Simulation summary

| Compound | Symmetry | System | Functional | Remark | Result |
|---|---|---|---|---|---|
| O vacancy with 2 added F atoms near the amorphous HfO₂/amorphous Al₂O₃ interface | - | 0.1 Å from interface 1 on the amorphous Al₂O₃ side | hybrid DFT (HSE06) | one site in one model; the defect moves or rebonds away from this site; a lower structure may be missing; includes a wider rearrangement of the stack; its depth differs with its charge; not checked against measurements | EB (positive = exothermic binding) from 2 atomic F, same charge +2 on both sides of the reaction 5.92 eV; energy required to remove 2 F as free atoms, with EF at the VBM of amorphous HfO₂ 5.92 eV; −ΔE for the capture of 2 free F atoms, EF at midgap of a-HfO₂ 8.78 eV |
| alpha-alumina | - | Mg substitutional on Al, charge +1, spin 1, about C1 symmetry, nucleus: Al with 6 O at 1.83 to 1.99 Å, 6.6 Å from the atom with the most spin | DD-PBE0 on HSE06 geometries | the isotropic part lacks core polarization | ²⁷Al Fermi contact coupling A_iso -12.3 MHz; ²⁷Al anisotropic hyperfine constant b (A∥ = a + 2b) 0.48 MHz |
| α-cristobalite SiO₂(101) surface with 4.9 single silanol groups per nm² | - | band of the O-H stretch of hydrogen-bonded OH bonded to Si (the lower in wavenumber of 2 such; one mode per cell) at the reacting site after the step O-H* + SiMe3(OMe) → O-SiMe2(OMe)* + CH4, 1.6 nm² supercell | DFT-PBEsol | the product may have lower forms | mean length of the bonds involved in the stretch 0.998 angstrom |
| wurtzite AlN | P63mc | Li on Al's site next to O on N's site, charge +1, spin 1, about Cs symmetry, nucleus: O with 3 Al at 1.87 to 1.88 Å and 1 Li at 1.94 Å, part of the defect, 3.45 Å from the atom with the most spin | PBEsol on HSE06 geometries | - | isotropic hyperfine parameter a for ¹⁷O 0.24 MHz; anisotropic ¹⁷O hyperfine coupling constant b (A∥ = a + 2b) 0.19 MHz; ¹⁷O nuclear quadrupole coupling e²Qq/h 2.40 MHz; Voronoi atomic spin population ρ 0.004 electrons |
| [Hg(HSO₄)(H₂O)₅]⁺ cation in water | - | octahedral, singlet, ligand bound by 1 sulfuryl O, protonated at sulfuryl O; ligand, in any protonation state: sulfate | B3LYP-D4/C-PCM with no outer waters | - | Hg–sulfuryl O bond length 2.457 angstrom; min. Hg–water bond length 2.348 angstrom; longest Hg–OH2 bond length 2.545 angstrom |
| PbSe (lead selenide) | Fm3̄m | (111) cleavage, cleaved with a step, in-plane cell dimensions 4.37 × 7.57 Å | PBEsol on rescaled r2SCAN geometries | not checked against measurements; may be of another magnetic state; may depend on the slab's thickness | ideal work of separation to form two relaxed surfaces in the most favorable configuration found with r2SCAN 0.869 J/m2 |
| GaAs (gallium arsenide) | - | interstitial Ti atom, charge +2, spin 1, about C3v symmetry, nucleus: Ga with 4 As at 2.36 to 2.53 Å and 1 Ti at 2.71 Å, 2.71 Å from the atom with the most spin | PBEsol on HSE06 geometries | the isotropic part lacks core polarization | gallium-69 contact hyperfine constant -13.3 MHz; Ga-69 dipolar hyperfine constant A_dip (A∥ = A_iso + 2A_dip) 0.01 MHz |
| SiH₂I₂ on Si-terminated Mo₃Si(110) with 5.9 I atoms per nm² preadsorbed | - | 1.35 nm² surface supercell | r2SCAN+rVV10//rev-vdW-DF2 | the same calculation in rev-vdW-DF2 missed its lab check on clean surfaces | E_ads (negative if bound) -0.43 eV |
| IrO₂ (iridium oxide) | P4₂/mnm | interstitial S (Sᵢ) diffusion, ground state S_O with the O atom pushed out, slow direction lying in (001) | r2SCAN + harmonic transition-state theory | not checked against measurements; most of the impurity would be trapped at vacancies, so a measured diffusivity would be lower | log10 of the diffusion coefficient in m²/s at 100 °C -35.8; log10 of the diffusion coefficient in m²/s at 400 °C -22.4; log10 of the diffusion coefficient in m²/s at 800 °C -16.2; effective activation energy of diffusivity, −kB d(ln D)/d(1/T), at 400 °C 2.22 eV; log₁₀[D₀/(m² s⁻¹)] at 400 °C -5.8 |
| hexagonal wurtzite CdSe (P6₃mc) containing 2.4×10²⁰ I per cm³ on Se sites, 1.39% of them | - | neutral dopants in a periodic supercell, lattice constants fixed at the undoped r2SCAN+rVV10 values, without SOC | LAK on r2SCAN geometries | the same calculation in HSE06 missed its lab check | theoretical ΔEg (undoped host, same electron density, jellium background) -0.001 eV; upward shift of the absorption onset energy (pristine host, same electron density, uniform neutralising background) 0.828 eV; electron effective mass from the plasma frequency (undoped host in jellium, same n) 0.269 m0; unscreened plasma energy Ep of the undoped host with an equal conduction-electron density on a uniform positive background 1.12 eV |
| InN:Se (P6₃mc) with [Se] = 8.9×10²⁰ cm⁻³ (2.78% of N sites) | - | periodic dopants in the neutral charge state, lattice vectors of the r2SCAN-relaxed undoped host, spin-orbit effects omitted | TASK on r2SCAN geometries | not checked against measurements | scattering potential of the dopant for conduction electrons (product of cell volume and r.m.s. matrix element, wave vector change 0.55 Å⁻¹, 1.44 eV from the band edge) 43 eV Å³ |
| amorphous indium gallium zinc oxide with an atomic ratio of In:Ga:Zn = 1:3:6 | - | O atom (bonded to 1 Ga and 2 Zn; 3.00 Å from the defect) at an O vacancy (charge +2; the missing O was bonded to 1 Ga and 3 Zn; nearest metals Zn at 2.0 Å, Zn at 2.0 Å, Ga at 2.2 Å, Zn at 2.8 Å and Ga at 3.0 Å) | DFT (r2SCAN) | such values missed their lab check; a learned potential made the glass; includes a lasting rearrangement of the glass; the sign means little, as η is near 1 | ¹⁷O quadrupole coupling C_Q (eQV_zz/h) -4.21 MHz; EFG asymmetry parameter η 0.92 |
| an N dangling bond (backed by two Si) near the interface of Si3N4 on Si(001) | - | 1.6 Å into the amorphous Si3N4 from interface 1, total charge +1, reaction: N-H → bare N + H in a nearby bond | HISS + transition-state theory with a kT/h prefactor | one path at one site in one model; the bonds that change differ from those named; a carrier stays in the bands, so the reacting atoms have another charge; not checked against measurements | log10 kf (kf in s⁻¹, ZPE-corrected) at 125 °C -18.1; log10 kf (kf in s⁻¹, ZPE-corrected) at 400 °C -5.2 |
| detachment of the CCHCHCHCHCH ring from W(cyclo[CCHCHCHCHCH])(C₆H₆)* on W(110), with the ring and W(C₆H₆) both remaining adsorbed | - | - | harmonic transition-state theory on optB88-vdW//rev-vdW-DF2 | the same calculation in rev-vdW-DF2 missed its lab check on barriers; an adsorbate's ring lies on the surface, and has nearly left its metal | log10 of the rate constant of the forward reaction in s⁻¹ at 200 °C 4.1; log10 of the rate constant of the forward reaction in s⁻¹ at 300 °C 5.8; log10 of the rate constant of the forward reaction in s⁻¹ at 400 °C 7.0; common logarithm of the rate constant of the back reaction in s⁻¹ per site, at 300 °C and unit coverages 8.0 |
| Cl₂/β-Si₃N₄(0001) adsorption system, bare surface | - | coverage 0.67 per nm², reacted: split into 2 × Cl (on Si), 1 Cl-Cl bond opened | HSE06-D3//r2SCAN+rVV10 | not checked against measurements; the surface is metastable, as it has a lower form; other products may be lower | adsorption energy of the reacted state relative to the gas-phase molecule (negative if exothermic) -3.78 eV |
| Ir(111)-supported Mg6 cluster | - | lowest-energy structure lying parallel to the surface | r2SCAN+rVV10 | - | r_min(Mg-Mg) within the cluster 3.00 angstrom; distance to the nearest surface Ir atom 2.53 angstrom; Bader net charge on the supported cluster (positive = electron-deficient) 7.09 e; Hirshfeld net spin population N↑ − N↓ of the cluster 0.0 μB; adhesion energy of the cluster to the support, without cluster relaxation energy (positive = attractive) 15.05 eV |
| bixbyite yttrium oxide | - | Ca substitutional on Y adjacent to an Al substitutional on Y, charge 0, spin 1/2, on the Y site with 6 O at a mean 2.28 Å and the Y site with 6 O at a mean 2.28 Å, about C1 symmetry, nucleus: Y with 6 O at 2.23 to 2.38 Å, 2.28 Å from the atom with the most spin | hybrid DFT (HSE06) | a lower, rearranged state exists; the isotropic part lacks core polarization | ⁸⁹Y HFC principal value (smallest in magnitude) 6.64 MHz; ⁸⁹Y hyperfine A-tensor eigenvalue of second-largest magnitude 6.77 MHz; yttrium-89 principal hyperfine coupling of greatest magnitude 6.97 MHz |
| C-doped BAs (F-43m, 3.12% of As sites substituted, 1.1×10²¹ cm⁻³) | - | periodic dopants in the neutral charge state, lattice vectors of the r2SCAN-relaxed undoped host, spin-orbit effects omitted | TASK on r2SCAN geometries | not checked against measurements | Fermi level position below the valence band maximum of the undoped host at the same hole concentration with a jellium background 0.440 eV |
| hydroxylated monoclinic-phase ZrO₂(001) at 7.5 bridging OH per nm² | - | reaction O-H* + Ti(NMe2)4 → O-Ti(NMe2)3* + HNMe2 (first ligand exchange), 1.07 nm² surface cell | HSE06-D3(BJ)//r2SCAN+rVV10 | not checked against measurements; crowded by its periodic images | reactant Ead (negative for exothermic adsorption) -1.62 eV |
| clean Ge(001)-2×1 | - | band of the Ge-Si stretch of SiH2 bonded to C and Ge (one mode per cell) at the reacting site after the step SiH3CH3(g) → SiH2CH3* + H* (at the two atoms of one dimer (bare Ge and bare Ge)), 2.6 nm² cell | DFT-PBEsol | the product may have lower forms | wave number (harmonic) 335 cm^-1 |
| Pt(111) (clean surface) | - | O atom (in CO; bonded to C) of reacted Mo(CO)6 (split into C5MoO5 (on Pt) and CO (on Pt)), adsorption density 0.94 nm⁻² | PBEsol ΔSCF on r2SCAN+rVV10 geometries | not checked against measurements; other products may be lower | core-level shift (CLS) of O 1s, after addition of the surface's pre-adsorption work function, with respect to O bound to C in the free hexacarbonylmolybdenum(0) molecule -1.39 eV |
| amorphous indium gallium zinc oxide with an atomic ratio of In:Ga:Zn = 3:1:1 | - | In atom (bonded to 6 O; to 5 O without the defect; 2.45 Å from the defect) at interstitial H (charge -1; as a hydroxyl; nearest metals Zn at 2.3 Å, In at 2.4 Å, In at 2.5 Å, In at 3.0 Å and In at 3.2 Å) | LAK on r2SCAN geometries | such values missed their lab check, which had only other elements; a learned potential made the glass; it may ionize in a larger cell; metals trap two of the electrons, and in HSE06 such forms are almost never as stable as charge +1 | QCC C_Q for In-115 -234 MHz |
| ferroelectric Pca2_1 Hf₀.₅Zr₀.₅O₂(001) film sandwiched between Ti-terminated TiN(111) electrodes under short-circuit conditions | - | 8 cation planes thick, ordered alloy, rock-salt TiN strained to fit the film, abrupt single-domain model, polarization counted from cubic fluorite, with 1/2 O removed and 1/2 N added for each outermost cation at its top interface, polarized toward the top interface | r2SCAN+rVV10 | not checked against measurements; the film became distorted at an interface; the reference film became distorted at an interface | electron barrier shift ΔΦe at the upper interface (nonstoichiometric minus stoichiometric) 0.15 eV |
| gas-phase ligand exchange between PtHF₅ and SiH₄ to form PtH₂F₄ and SiH₃F | - | - | ωB97M-V//ωB97X-D3(BJ) | not checked against measurements; a species has a lower, rearranged form; strong spin-orbit coupling is left out | ΔH_rxn at 298 K -615.1 kJ/mol; ΔG_rxn (100 °C, 1 bar) -620.4 kJ/mol; ΔG_rxn (200 °C, 1 bar) -621.8 kJ/mol; ΔG_rxn (300 °C, 1 bar) -623.0 kJ/mol; ΔG_rxn (400 °C, 1 bar) -624.2 kJ/mol |